At the PBEsol ΔSCF on r2SCAN+rVV10 geometries level, a C atom (bonded to H, O and C, and to Ru of the surface) of intact adsorbed benzaldehyde on (2×2)-O_hcp/Ru(0001) at θ_O = 0.25 (θ = 0.99 nm⁻²) (remark: not checked against measurements; a bond of the surface opens) shows a core-level C 1s binding-energy shift (relative to C bonded to H, O and C in gaseous benzaldehyde, after adding the adsorbate-free surface's work function) of -2.40 eV.
According to r2SCAN on HSE06 geometries, hafnium-site antimony in ordered Hf0.5Zr0.5O2 [Pc, monoclinic] (polar orthorhombic phase, Hf and Zr in alternate (001) planes, charge -2, spin 1/2, about C1 symmetry, nucleus: Zr with 7 O at 2.08 to 2.29 Å, 3.33 Å from the atom with the most spin) (remark: this charge is never the stable one; a lower, rearranged state exists) has a net spin within the atom's Voronoi cell of 0.245 electrons.
At the r2SCAN+rVV10 level, C2H4 on an initially clean TiO2(101) surface, anatase polymorph (molecularly adsorbed at 0.86 per nm²) shows a shortest bond length between an C atom of the adsorbate and an Ti atom of the surface of 2.87 Å, a largest change in C–C bond distance upon adsorption of 0.008 Å and a largest adsorption-induced change in C-H bond length of 0.001 Å.
According to CCSD(T)//ωB97X-D3(BJ), the gas-phase abstraction reaction of H atoms with WCl6 to give WCl5 and HCl (remark: the same calculation in ωB97M-V missed its lab check on activation energies; a lower saddle may exist; strong spin-orbit coupling is left out; its basis overbinds saddles with such heavy atoms, so the barrier is probably too low) has an activation enthalpy at 298 K relative to the separated reactants on the doublet surface of 4.3 kJ/mol.
According to LDA, polar orthorhombic (Pca21) ZrO2 with Sc on 12.5% of the cation sites and compensating vacancies on 3.12% of the O sites (stress-free, one quasi-random Zr28Sc4O62 cell) (remark: not checked against measurements; the polar phase is strongly distorted) has a K_VRH of 213 GPa and a shear modulus (Voigt–Reuss–Hill average) of 82 GPa.
According to HSE06 on r2SCAN geometries, a Zn atom (neighbours O at 1.92, 1.95, 2.06 and 2.07 Å; H at 1.90 Å; nearest metal Zn at 3.04 Å; 1.9 Å from the defect) at interstitial H (charge 0; as H on metal; nearest metals Zn at 1.8 Å, Zn at 1.9 Å, In at 2.0 Å, Zn at 2.4 Å and Ga at 3.2 Å) in amorphous multicomponent oxide with In, Ga and Zn cations in a mole ratio of 2:1:1 (remark: a learned potential made the glass; the isotropic part lacks core polarization; this form is never the stable one in HSE06) has an isotropic ⁶⁷Zn hyperfine coupling constant of -19.9 MHz, a ⁶⁷Zn hyperfine principal value (smallest in magnitude) of -13.5 MHz, an intermediate-magnitude principal component of the zinc-67 hyperfine interaction of -20.0 MHz and a ⁶⁷Zn hyperfine principal value (largest in magnitude) of -26.2 MHz.
At the r2SCAN level, Ta interstitial in a-Ti47N33O20 (initially placed in the largest voids and relaxed, averaged over sites) (remark: a learned potential made the glass) shows a Bader effective charge of Ta at the easiest hop's saddle, positive for electron loss of 1.77 e, a Bader volume of Ta at the transition state of the easiest hop of 13.8 Å3, a μ(Ta) at the saddle point, lowest-barrier hop of 0.0 μ_B and a nearest-neighbor distance of Ta at the saddle point of the lowest-barrier hop of 1.97 Å.
According to r2SCAN+rVV10, a free-standing HfO2 slab (parent phase: monoclinic P21/c, orientation: (011), cation layers: 8) (adsorbate: O as peroxide, atoms added per face per cell: 1, cell area: 37 Å²) (remark: not checked against measurements; the k-mesh can miss a band edge) has an Eea relative to the bulk conduction-band edge (mean of both sides) of 3.13 eV.
At the r2SCAN+rVV10//rev-vdW-DF2 level, the TiH(NH)* fragmentation step giving TiH* + NH* on a TiN(100) slab with an N/Ti mixed termination (remark: this method puts whole depositions too far uphill) shows a reaction energy E_rxn, non-interacting separate adsorbates of 2.30 eV.
At the transition-state theory on r2SCAN+rVV10 (no better than guessing on published processes) level, the initial uptake of RuO4 after the inhibitor 1,3-dimethylimidazol-2-ylidene (100 Pa; a full layer wherever it stays) on bare TiN(100) versus amorphous SiO2 with 4.1 OH per nm² (under 10 Pa of precursor) (remark: this method missed its lab check on sticking probabilities; first steps on ideal surfaces, not a film's selectivity; one patch of a glass that a learned potential made; the slab has a lower form; this approach missed its lab check on selectivity; uptake on SiO2 may be too high; uptake on TiN(100) is rough) shows a log₁₀ of the uptake-rate ratio of TiN(100) to SiO2 at 150 °C of 9.4 and a log₁₀ of the uptake-rate ratio of TiN(100) to SiO2 at 250 °C of 8.4.
According to ωB97M(2) with measured sublimation enthalpies and rev-vdW-DF2's formation energy of the solid, the reaction Ti(N(CH3)2)3Cp(g) + 2 SiH3CH3(g) → TiSi2(s) + 7/5 CpH(g) + 3 CH3NCH2(g) + 29/5 H2(g) (remark: the same calculation in ωB97M-V missed its lab check) has a reaction enthalpy ΔH at T = 298 K of 5.18 eV.
According to ωB97M-V/C-PCM//B3LYP-D4, the aqueous cleavage of the Si-Si bond of Si(OH)3-SiH3 (a cluster model of silicon) by HF2⁻ (1 further explicit water, etchant at 1 mol/L, associative path) (remark: this method missed its lab check; the change with temperature is unreliable; with so few waters the separated reactants lie too high, so the etchant seems too reactive) has a log10 of the Eyring rate constant per bond (s⁻¹) at 80 °C and 1 M etchant of 4.8.